First-principles data

the reaction SiHF3* → SiHF2* + F* on Mo(111) / RPBE//rev-vdW-DF2 (remark: it probably has a faster way to split; the saddle is mainly another motion than the bond's breaking) / TS energy vs. gas-phase reactant: 0.43 eV